Calculated properties

Crystal & Symmetry & Method & Result \\
\hline
C2 La2 Te1 & C2/c & DFT-HSE06 & theoretical bandgap 0.00 eV \\
Tl2Ag2SnTe4 & P2/c & DFT-r2SCAN & magnetic moment per atom 0.00 Bohr magnetons per atom \\